According to B3LYP, ordered Si0.625Ge0.375 [P-43m] (-3% biaxial strain in the (110) plane) has a calculated lowest direct bandgap of 1.089 eV.
At the PBEsol level, WNb2Mo3Co7 [R3m] (-0.75% biaxial strain in the (11-20) plane) shows a unit-cell parameter c of 25.16 Å, a crystallographic density Dx of 10.96 g/cc, a mean NN distance of 2.450 Å, a shortest bond length from Co to its first coordination sphere of 2.337 Å, a distance from Co to its farthest first-shell neighbor of 2.849 Å and a strain perpendicular to the (11-20) plane of 0.557 %.
According to SevenNet-0 (machine-learned potential), Li2HfWO6 [R3] has a volume per atom of 11.1 Å^3/atom.
At the PBEsol level, ordered Cd0.5Zn0.5Se0.5Te0.5 [R3m] shows a volume per atom of 22.5 Å^3/atom.
According to MACE-MPA-0 (machine-learned potential), MnFeC2O6 [R-3] has a shear modulus (VRH average) of 35.60 GPa, a Young's modulus E in the Hill approximation of 95.53 GPa, an elastic constant C11 of 179.0 GPa, an elastic constant C12 of 92.99 GPa, an elastic constant C13 of 62.71 GPa and an elastic constant C33 of 131.4 GPa.
According to PBE, MgCdZn2O4 [P3m1] (-1.5% biaxial strain in the (0001) plane, other dimensions held) has a me* of 0.15 mₑ.
At the PBE+D3(BJ) level, SnSSe [P2/m] shows a crystallographic density Dx of 5.277 g/cc, a mean NN distance of 2.638 Å, a lattice parameter a of 5.931 Å, a b-axis length of 3.756 Å, a unit-cell parameter c of 6.491 Å and a ∠(a, c) of the conventional cell of 90.65 degrees.
According to PBE, spinel CdCr2S4 (no spin) (remark: doubtful: it includes the strain energy of another functional's geometry) has an E − E(FM start) of 1497 meV per Cr atom.
According to HSE06@PBE, Sb4S2TeSeI4 [Pm] (+2.4% shear strain between [010] and [100]) has a calculated lowest direct bandgap of 1.655 eV.
At the LDA level, Pt2Cu3Al3 [P-6m2] shows a heat of formation of -0.47 eV atom⁻¹.
According to r²SCAN, InGaO3 [Pnma] has a calculated lowest direct bandgap of 2.080 eV. Experimentally, InGaO3 (β-Ga2O3 type, C2/m) has a band gap of 3.3 eV (approximate).
At the PBE level, cubic perovskite BaMoO3 [Pm-3m] (at 5 GPa) (remark: without LO-TO splitting) shows a highest-frequency Γ mode without LO–TO splitting of 552 cm-1.
At the revPBE level, ordered Na0.5Li0.5CrF4 [Immm] (+0.8% biaxial strain in the (100) plane) (remark: doubtful: it includes the strain energy of another functional's geometry) shows an E_strained − E_unstrained of -2.382 meV/atom.
According to PBE, FeSi [P213] (on the lattice of RuSi) has a mean NN distance of 2.350 Å and an avg. NN distance at the Fe site (13 neighbors) of 2.710 Å.
According to LDA, Bi2S2Te [I41md] (remark: doubtful: it includes the strain energy of another functional's geometry) has a heat of formation of -0.07 eV atom⁻¹.
At the PBE level, CuZr [Cm] (+2% biaxial strain in the (100) plane) shows a lattice parameter a of 6.407 Å, a b-axis length of 8.448 Å, a unit-cell parameter c of 5.518 Å, a crystallographic density Dx of 7.226 g/cc, a mean NN distance of 2.685 Å and a shortest bond length from Zr to its first coordination sphere of 2.757 Å. Experiment gives unstrained CuZr (amorphous, metallic glass) a density of 7.33 g/cm³.
At the MACE-MPA-0 (machine-learned potential) level, KLaHfScO6 [F-43m] shows a volume per atom of 14.1 Å^3/atom.
According to Tersoff (force field), GeSi11 [Cm] has a volume per atom of 20.2 Å^3/atom.
According to PBE0@PBE, ordered In0.125Ga0.875Se0.875S0.125 [P3m1] (+2% uniaxial strain along [11-20], other dimensions held) has a calculated lowest direct bandgap of 1.897 eV.
According to PBE+D3(BJ), SnCdTe2 [R3m] (+3% shear strain between [1-100] and [11-20]) has a mean NN distance of 2.838 Å, a shortest bond length from Sn to its first coordination sphere of 2.865 Å and a distance from Sn to its farthest first-shell neighbor of 2.976 Å.
At the PBE level, Mg3CdZn2S6 [P3m1] shows a lowest zone-center optical phonon frequency (negative if imaginary) of 31.20 cm-1, an average ε∞ of 4.943 and a long-wavelength index of refraction (isotropic average) of 2.223.
According to MACE-MPA-0 (machine-learned potential), SnPTe3 [P21/c] has a heat of formation of -0.05 eV atom⁻¹.
At the PBE+D3(BJ) level, Mg2AsCl [P3m1] (+2.4% biaxial strain in the (0001) plane) (remark: without LO-TO splitting) shows a highest-frequency Γ mode without LO–TO splitting of 342 cm-1.
According to PET-OMAD-S (machine-learned potential), Ag2CuSn [Pmm2] (+0.8% biaxial strain in the (001) plane) has an E_strained − E_unstrained of 0.807 meV/atom and an average in-plane stress (σxx + σyy)/2 (tensile > 0) of 0.855 GPa.
At the PBEsol level, Ba2BiNbO6 [P4/mmm] shows a heat of formation of -2.41 eV atom⁻¹.
At the HSE06@PBE level, w-BN shows a calculated bandgap energy of 6.55 eV. In experiments on BN (hexagonal, P63/mmc), the band gap is 6.4 eV (approximate).
According to PBE, CsCl-type LiAg [Pm-3m] (+2% uniaxial strain along [110]) (remark: without LO-TO splitting) has a highest-frequency Γ mode without LO–TO splitting of 318 cm-1.
At the PBE+D3(BJ) level, ordered InTe0.25Se0.25S0.5 [P3m1] shows a heat of formation of -0.45 eV atom⁻¹.
According to HSE06, Sr2PbSnO6 [Fm-3m] (on the lattice of Sr2TiSnO6) has a calculated lowest direct bandgap of 2.629 eV.
At the r²SCAN level, Mn3O2F4 [Pmn21] shows a net magnetization of 1.44 μ_B/atom.
At the PBEsol+D3(BJ) level, InGa2P3 [P3m1] (+0.5% biaxial strain in the (0001) plane) shows a direction-averaged hole mass mh (harmonic mean) of 0.199 mₑ, an E_strained − E_unstrained of 0.572 meV/atom and an average in-plane stress (σxx + σyy)/2 (tensile > 0) of 0.863 GPa.
At the PBE level, wurtzite SiC (+0.75% biaxial strain in the (0001) plane) shows a lowest zone-center optical phonon frequency (negative if imaginary) of 266.5 cm-1.